formula  space group  case  functional  remark  result  lab value
TiReSeTe₃  P3m1  -  rVV10  -  density of electronic states g(E) within roughly 0.2 eV on either side of the Fermi level 0.660 states/eV per atom; electron spin polarization in an energy window around EF 1.65 %  -
Ti₂AlAg  P4/mmm  -  PBEsol+DMFT  -  computed band gap 0.00 eV  -
MgHfPtZn  F4̄3m  under biaxial strain of +0.75% in the (001) plane  HSE12s  -  lowest zone-centre optic mode frequency (negative when imaginary) 89.94 cm^-1  -
Pb2CdS3  Immm  +1.5% biaxial strain in the (001) plane  HSE06  -  volume per atom 24.9 Å^3/atom  -
CdAlSbSe  R3m  -  PBEsol+D3(BJ)  without LO-TO splitting  ω_max(Γ) 349 cm^-1  -
SnBiO2I  I4mm  -  TM  -  computed minimum direct band gap 1.955 eV  -
PdSe₂F  C222₁  under uniaxial strain of +3% in the [100] direction, other dimensions fixed  MACE-MPA-0 (machine-learned potential)  -  lowest zone-centre optic mode frequency (negative when imaginary) 45.02 cm^-1  -
3R-WS2  R3m  +4.5% shear strain between [1-100] and [11-20]  HSE06+D3(BJ)  -  computed minimum direct band gap 2.315 eV  unstrained WS2 (3R, R3m): smallest direct gap 2.06 eV (77 K, A exciton transition energy, exciton binding not added)
In2Al2NP3  Amm2  -1.5% biaxial strain in the (001) plane  PBEsol  -  lowest zone-centre optic mode frequency (negative when imaginary) 44.73 cm^-1  -
CaMnF₆  R3̄  -4.5% uniaxial deformation along [0001]  TM  -  highest spin magnetic moment among all atomic sites 2.668 Bohr magnetons  -
In₂GaP₃  I4̄m2  -  r²SCAN  -  lowest zone-centre optic mode frequency (negative when imaginary) 66.94 cm^-1; average lattice thermal conductivity at 300 K 44.48 W m-1 K-1; lattice thermal conductivity κ⊥ (normal to c) at 300 K 48.40 W m-1 K-1; mean phonon thermal conductivity κph at 300 K, excluding phonon-isotope scattering 45.54 W m-1 K-1  -
BiSbIn2O6  Pmn21  +1% uniaxial strain along [001]  PBEsol  -  total energy per atom referenced to zero strain 0.557 meV/atom; stress along the uniaxial loading direction (positive for tension) 1.329 GPa  -
W₆RuCo  Pm3̄  -  PET-OMat-S (machine-learned potential)  -  volume per atom 15.4 Å^3/atom  -
D019 Fe₃Ga  P6₃/mmc  under biaxial strain of +1.6% in the (101̄0) plane  WC  -  total magnetic moment per atom 1.60 μB/atom  -
HgGeS  P3m1  under biaxial strain of +2.4% in the (0001) plane  r2SCAN+rVV10  -  total energy per atom referenced to zero strain 5.523 meV/atom; avg. in-plane stress (+ = tension) 1.360 GPa  -
NbMnRuIr  F-43m  +1% biaxial strain in the (111) plane, other dimensions held  HSE12s  -  computed band gap 0.00 eV  -
MgAuZn₂Se₄  I4̄2m  under biaxial strain of -1.2% in the (001) plane  HSE06  -  density of electronic states g(E) within roughly 0.2 eV on either side of the Fermi level 0.472 states/eV per atom; total energy per atom referenced to zero strain 1.038 meV/atom; avg. in-plane stress (+ = tension) -0.653 GPa  -
Ba₄Mg₂Sb₃As  Cm  -  r²SCAN  -  lowest zone-centre optic mode frequency (negative when imaginary) 47.43 cm^-1  -
CaGa2S3Se  P1  -  SOGGA  -  E_f -1.03 eV per atom  -
CuNb2S6  P-1  -  optPBE-vdW  -  E_f -0.71 eV per atom  -
ZnY₂  P4/mmm  -  r²SCAN  -  bulk resistivity at room temperature 106.3 μΩ·cm  -
Ti₃Mg₂  R3̄m  under biaxial strain of -1.6% in the (0001) plane  PBEsol  -  volume per atom 17.9 Å^3/atom  -
InB₄PSb₂As₂  P1  -  EV93  -  hole effective mass (harmonic mean over directions) 0.244 mₑ  -
Ga3AlP4  R3m  -  GFN1-xTB (tight binding)  -  lowest zone-centre optic mode frequency (negative when imaginary) 58.39 cm^-1  -
BaCa₂SeO₆  R3̄  under biaxial strain of -2% in the (0001) plane  PBE0  without LO-TO splitting  ω_max(Γ) 744 cm^-1  -
Cu4Zn2SiGeSe5S3  P1  -  HSE06  -  crystallographic density Dx 4.922 g/cc; mean NN distance 2.283 Å; unit-cell edge length a 6.357 Å; unit-cell parameter b 6.754 Å; lattice constant c 7.675 Å; mean separation ⟨d⟩ between silicon and its 4 closest neighbors 2.226 Å  -
Sr₂PtSe  R3̄m  -  HSE12s  -  computed band gap 1.74 eV  -
CsZnAs  C2/m  -  r2SCAN+D3(BJ)  -  computed band gap 1.40 eV  -
Mg₂Sb₂S₄BrCl  Cm  -  mBEEF  -  volume per atom 24.1 Å^3/atom  -
Sr₄ZnO₅  I4  -  PBEsol  doubtful  hole effective mass (harmonic mean over directions) 1.462 mₑ  -
Lu₄SnC₂Sb  P6̄m2  -  PBEsol  -  stiffness matrix element C33 185.5 GPa; stiffness matrix element C44 59.68 GPa; Poisson's ratio (Hill) 0.228; polycrystalline longitudinal elastic wave velocity vl 4.205 km s⁻¹; vt (polycrystal) 2.497 km s⁻¹; Debye temperature (elastic) 304.7 K  -
Sr₂Al₄Te₅Se₃  P1  -  HSE06  doubtful: it includes the strain energy of another functional's geometry  mixing enthalpy with respect to P4/nbm SrAl₂Te₄ and P4/nbm SrAl₂Se₄ 17.66 meV/atom  -